First-principles data

crystal, space group, system, functional, result, measured
Ba2Mg2SeS3, Pmm2, -, r2SCAN, lowest optical phonon at the zone centre (negative if imaginary) 49.28 cm⁻¹; mean electronic relative permittivity 4.716; long-wavelength refractive index (mean over directions) 2.172, -
zirconium tin carbide ZrSn2C3, Imm2, -, PET-OMat-S (machine-learned potential), lowest optical phonon at the zone centre (negative if imaginary) 117.4 cm⁻¹, -
MgCdZn2Se2S2, C2, -0.75% biaxial strain in the (001) plane, HSE06, lowest optical phonon at the zone centre (negative if imaginary) 68.52 cm⁻¹, -
4H-ZnS, -, -1% uniaxial strain along [11-20], PBEsol, lowest optical phonon at the zone centre (negative if imaginary) 54.87 cm⁻¹; mean electronic relative permittivity 6.063; long-wavelength refractive index (mean over directions) 2.462, "unstrained ZnS (zincblende, F-43m): electronic permittivity 5.07; unstrained ZnS (β, F-43m): refractive index 2.36 (single crystal, at 600 nm)"
aluminum chloride AlCl3, R-3, at 1.5 GPa, r²SCAN+D3(BJ), lowest optical phonon at the zone centre (negative if imaginary) 127.9 cm⁻¹, -
strontium gold indium germanide SrAuIn2Ge, I4mm, -0.5% uniaxial strain along [110], PBEsol, lowest optical phonon at the zone centre (negative if imaginary) 52.78 cm⁻¹, -
magnesium nickel oxide MgNiO2, P4/mmm, -, HSE06, lowest optical phonon at the zone centre (negative if imaginary) 215.2 cm⁻¹, -
InAl2, I4/mmm, -, PBEsol, lowest optical phonon at the zone centre (negative if imaginary) 49.44 cm⁻¹; resistivity from phonons at 300 K (in the basal plane) 6.461 μΩ cm; resistivity from phonons at 300 K (along c) 7.565 μΩ cm; electron-phonon coupling constant λ 0.843; electrons' mean free path at 300 K 8.844 nm, -
tin oxide SnO, Pmn21, +1.5% shear strain between [100] and [010], LDA, lowest optical phonon at the zone centre (negative if imaginary) 100.1 cm⁻¹, -
lanthanum gold zinc silicide La2AuZnSi2, P-6m2, -, PBEsol, lowest optical phonon at the zone centre (negative if imaginary) 24.16 cm⁻¹, -
AgCuGa intermetallic, P-6m2, -, HSE06, lowest optical phonon at the zone centre (negative if imaginary) 30.32 cm⁻¹, -
InGa2Sb3, Imm2, -, PBEsol, lowest optical phonon at the zone centre (negative if imaginary) 43.20 cm⁻¹; mean lattice thermal conductivity at 300 K 13.05 W/(m K); mean lattice thermal conductivity at 300 K with a single isotope of each element 13.17 W/(m K), -
Sn2GeSi, P-6m2, -, LDA, lowest optical phonon at the zone centre (negative if imaginary) 38.69 cm⁻¹, -
titanium sulfide TiS2, P63mc, -, HSE06+D3(BJ), lowest optical phonon at the zone centre (negative if imaginary) 36.90 cm⁻¹, -
TaTiGe, I4/mmm, -, SevenNet-l3i5 (machine-learned potential), lowest optical phonon at the zone centre (negative if imaginary) 87.67 cm⁻¹, -
magnesium zinc oxide MgZnO2, P-4m2, -, r2SCAN, lowest optical phonon at the zone centre (negative if imaginary) 188.0 cm⁻¹; mean lattice thermal conductivity at 300 K 44.02 W/(m K); lattice thermal conductivity across the c axis at 300 K 48.45 W/(m K); lattice thermal conductivity along the c axis at 300 K 35.17 W/(m K); mean lattice thermal conductivity at 300 K with a single isotope of each element 48.00 W/(m K), -
Al4Sb3As, R-3m, at 6 GPa, r2SCAN, lowest optical phonon at the zone centre (negative if imaginary) 68.94 cm⁻¹, -
stannite Cu2CdGeTe4, -, -, LDA, lowest optical phonon at the zone centre (negative if imaginary) 44.69 cm⁻¹, -
In2Ga2Se3Te, Cm, +1% biaxial strain in the (100) plane, HSE06+D3(BJ), lowest optical phonon at the zone centre (negative if imaginary) 45.36 cm⁻¹, -
InGaNSb, Pmn21, -, r2SCAN, lowest optical phonon at the zone centre (negative if imaginary) 48.30 cm⁻¹, -
Tl2SnHg2Te4, C2/m, -, LDA, lowest optical phonon at the zone centre (negative if imaginary) 24.26 cm⁻¹, -
wurtzite InP, P63mc, "-2.4% uniaxial strain along [11-20], other dimensions held", Vashishta (force field), lowest optical phonon at the zone centre (negative if imaginary) 67.73 cm⁻¹, -
PbSi3CGe3, Pmm2, -, LDA, lowest optical phonon at the zone centre (negative if imaginary) 84.89 cm⁻¹, -
BeCdSSe, Pmm2, -, PBEsol, lowest optical phonon at the zone centre (negative if imaginary) 82.35 cm⁻¹; mean electronic relative permittivity 6.563; long-wavelength refractive index (mean over directions) 2.562, -
WAl5 intermetallic, R32, +1.2% uniaxial strain along [1-100], HISS, lowest optical phonon at the zone centre (negative if imaginary) 161.5 cm⁻¹, -
Ta3CrMo2, P4/mmm, on the lattice of Ta3WMo2, PET-OMat-S (machine-learned potential), lowest optical phonon at the zone centre (negative if imaginary) 59.19 cm⁻¹, -
In3Al2P2Sb3, R3m, on the lattice of In3Ga2P2Sb3, PET-OMAD-S (machine-learned potential), lowest optical phonon at the zone centre (negative if imaginary) 25.00 cm⁻¹, -
gallium aluminum phosphide GaAlP2, R3m, +0.75% biaxial strain in the (0001) plane, PET-OMAD-S (machine-learned potential), lowest optical phonon at the zone centre (negative if imaginary) 87.22 cm⁻¹, -
SrCd2Bi2 intermetallic, P-3m1, -, LDA, lowest optical phonon at the zone centre (negative if imaginary) 36.75 cm⁻¹, -
WPtHg intermetallic, P4/nmm, -, MACE-MPA-0 (machine-learned potential), lowest optical phonon at the zone centre (negative if imaginary) 13.18 cm⁻¹, -
radium zirconium tin oxide Ra2ZrSnO6, Fm-3m, -, PET-MAD-S 1.6 (machine-learned potential), lowest optical phonon at the zone centre (negative if imaginary) 106.3 cm⁻¹, -
lutetium chromium gold carbide Lu2CrAuC, P4/mmm, at 4 GPa, r2SCAN, lowest optical phonon at the zone centre (negative if imaginary) 58.10 cm⁻¹, -